Calculated properties

compound  case  functional  remark  trap energy E_T − E_V for the +3/+1 transition, with E_V of 4H-SiC [eV]  trap energy E_T − E_V for the +1/0 transition, with E_V of 4H-SiC [eV]
C-site vacancy with H added, near the interface of SiO2 on the polar faces of 4H-SiC  in the 4H-SiC, 3.8 Å away from interface 1 with SiO2, Si face (0001)  DFT-HSE06  one site in one model; this method missed its lab check  0.60  1.91